Formula; Space group; System; Theory; Remark; Change in net magnetic moment per vacancy [μ_B]
Mn2FeO5; Cmcm; neutral vacancy on the O sublattice (VO); DFT (r2SCAN); -; 2
In6W2TeO18; P321; neutral vacancy on the O sublattice (VO); DFT (r2SCAN); -; 0.00
triclinic copper tungstate; P-1; neutral vacancy on the O sublattice (VO); DFT (r2SCAN); -; 0.21
Mg30CdFeO32; P4/mmm; neutral vacancy on the O sublattice (VO); r2SCAN+U; -; 0.00
BaPbTe2; R-3m; neutral Te vacancy; r2SCAN+rVV10; -; 0.00
LaPtIn; P-62m; neutral vacancy on the In sublattice (VIn); DFT (r2SCAN); -; 0.00
Ti11Mo10Al59; P2/m; neutral vacancy on the Mo sublattice (VMo); DFT (r2SCAN); -; -1.31
Sr3Ga2V3O12; Ia-3d; neutral vacancy on the Ga sublattice (v_Ga); DFT (r2SCAN); -; -3
In2VO4(AsO4); Amm2; neutral O vacancy; DFT (r2SCAN); -; 0.00
Hg5Cd5Te2S8; C2; neutral vacancy on the Cd sublattice (VCd); r2SCAN+rVV10; -; 0.00
Ni4Cu4GaAl7; P4/mmm; neutral vacancy on the Cu sublattice (VCu); DFT (r2SCAN); -; 0.00
Zr2GaN; P6_3/mmc; neutral vacancy on the Ga sublattice (VGa); DFT (r2SCAN); -; 1.45
NaWS3; P-1; neutral vacancy on the W sublattice (VW); r2SCAN+rVV10; -; 0.00
ZnZr2N3; R3m; neutral vacancy on the N sublattice (VN); DFT (r2SCAN); -; 0.00
Hf7Pt8AlGe8; F-43m; neutral vacancy on the Hf sublattice (VHf); DFT (r2SCAN); -; 0.00
Al2SbAs; P-4m2; neutral vacancy on the Al sublattice (VAl); r2SCAN+rVV10; -; 0.00
CuNb3O8; P2_1/c; neutral vacancy on the O sublattice (VO); DFT (r2SCAN); -; 0.00
LaPt3Be2; P6/mmm; neutral vacancy on the Pt sublattice (VPt); DFT-PBEsol; -; 0.00
SrTi4(AsO4)6; R-3; neutral O vacancy; DFT (r2SCAN); -; 0.00
CuNbS3; Pnma; neutral vacancy on the Cu sublattice (VCu); DFT (r2SCAN); -; 0.00
CdAl2SiP4; Pc; neutral Cd vacancy; DFT (r2SCAN); -; 1.44
Pb3BiIr4O14; R-3m; neutral vacancy on the O sublattice (VO); DFT (r2SCAN); -; 0.00
Al8C3N4; R-3m; neutral N vacancy; DFT (r2SCAN); -; 0.00
LuHfN2; R-3m; neutral vacancy on the N sublattice (VN); DFT (r2SCAN); -; 0.00
NaSr2SbTe; P4/nmm; neutral Te vacancy; r2SCAN+rVV10; -; 0.00
FeGaAlSe4; P3m1; neutral Ga vacancy; DFT (r2SCAN); -; 0.43
SrNd2Os3Si9; Fmm2; neutral vacancy on the Nd sublattice (VNd); DFT (r2SCAN); 4f moments left out; 0.00
CsCaAu2As2; P-3m1; neutral vacancy on the Ca sublattice (VCa); DFT (r2SCAN); -; 0.00
K24Ir8O33; Amm2; neutral O vacancy; DFT (r2SCAN); -; 0.00
Li7BiS2; C2/m; neutral S vacancy; r2SCAN+rVV10; -; 0.00
ScMo2N4; Pnnm; neutral vacancy on the N sublattice (VN); DFT (r2SCAN); -; 0.50
chalcopyrite BeSiP2; -; neutral vacancy on the Be sublattice (VBe); DFT (r2SCAN); -; 0.00